{"compound": "B2 PdCu", "space_group": "Pm-3m, cubic", "method": "PBEsol", "total magnetic moment per atom [μB/atom]": 0.0}
{"compound": "NaInSe2", "space_group": "R-3m", "method": "r2SCAN+rVV10", "calculated energy gap [eV]": 1.5}
{"compound": "CuGe2P3", "space_group": "Cc", "system": "(001) surface", "method": "r2SCAN+rVV10", "remark": "may be polar", "surface energy γ [J m-2]": 1.0}
{"compound": "Ag3Au7", "space_group": "C2/m", "method": "r2SCAN", "shear modulus [GPa]": 25, "E-modulus [GPa]": 71}